Simulation summary

formula	space group	case	theory	density of states within about 0.2 eV of the Fermi level [states/eV per atom]
tetragonal Mo2B	I4/mcm	+3% biaxial strain in the (100) plane	LAK	0.564